Simulation summary

vdW-DF-cx run on orthorhombic ZnGaNO in #26 finished: volume = 12 Å³/atom
DFT-HSE06 run on rhombohedral InFeB2O6 in #148 (remark: not the ground state) finished: largest spin moment on one atom = 4.248 μB